With DFT (PBEsol), we obtain for MgCd2Cu2HgO6 (Cm) a computed band gap of 0.00 eV.
Calculations on ordered Li0.5Na0.5TaO3 (R3) with DFT (PBEsol) yield a volume of 11.3 Å³/atom.
With DFT (r2SCAN), we obtain for ordered Sn0.5Si0.25Ge0.25Te2 (Pmmm) a lattice constant a of 4.254 Å, a lattice constant b of 9.514 Å, a lattice constant c of 9.716 Å, a density of 5.739 g/cm³ and a mean distance to the nearest neighbour of 2.805 Å.
Calculations on Pb2SbNbO6 (Amm2) with RPBE yield a mean electron mass of 0.61 m_e.
Calculations on V6SiAs (Pm-3) with DFT (PBE) yield a lattice constant a of 4.718 Å, a density of 6.462 g/cm³ and a mean distance to the nearest neighbour of 2.388 Å.
Calculations on ordered SnS0.5Se0.5 (Amm2) with rev-vdW-DF2 yield a lattice constant a of 4.195 Å, a lattice constant b of 4.185 Å, a lattice constant c of 11.61 Å, a density of 5.678 g/cm³ and a mean distance to the nearest neighbour of 2.670 Å.
Calculations on AgAsSe2 (R-3m) (at 0.5 GPa) with DFT (r2SCAN) yield a change in volume of -0.670 %.
In experiments on HfO2 (amorphous), the band gap is 5.7 eV (electron energy loss spectroscopy). Calculations on tetragonal hafnium dioxide with rev-vdW-DF2 yield a computed band gap of 4.74 eV.